Crystal, Case, Method, Remark, (+/0) thermodynamic transition level below the conduction band edge [eV], (0/−) thermodynamic transition level below the conduction band edge [eV], (+/0) thermodynamic transition level above the valence band edge [eV], (0/−) thermodynamic transition level above the valence band edge [eV]
N on O's site in amorphous InGaZnO4, "at an O site originally bonded to Zn at 1.97 Å, Ga at 2.01 Å, In at 2.11 Å, In at 2.54 Å", hybrid DFT (HSE06), "a learned potential made the glass; not checked against measurements, and a related check on crystals missed; a single hole may be bound too weakly; one site in one model", 0.97, 0.74, 1.52, 1.74